{"formula": "C22H28I4N4O2PtS2", "sg": "P-1", "xc": "hybrid DFT (HSE06)", "calculated bandgap [eV]": 2.4}
{"formula": "YTiC2", "sg": "P63/mmc, No. 194", "xc": "DFT (r2SCAN)", "calculated bandgap [eV]": 0.0}
{"formula": "CsRb2Mn3Cl9", "sg": "R-3m, No. 166", "xc": "r2SCAN+U+rVV10", "calculated bandgap [eV]": 4.4}
{"formula": "Nb3P6TeO24", "sg": "R3, No. 146", "xc": "hybrid DFT (HSE06)", "calculated bandgap [eV]": 1.1}
{"formula": "KCrSnS4", "sg": "Pm, No. 6", "xc": "hybrid DFT (HSE06)", "calculated bandgap [eV]": 2.0}
{"formula": "RaRhF6", "sg": "R-3m, No. 166", "xc": "hybrid DFT (HSE06)", "calculated bandgap [eV]": 2.2}
{"formula": "LiThF5", "sg": "I41/a, No. 88", "xc": "DFT (r2SCAN)", "calculated bandgap [eV]": 7.4}
{"formula": "YbBO3", "sg": "R-3c, No. 167", "xc": "hybrid DFT (HSE06)", "calculated bandgap [eV]": 4.5}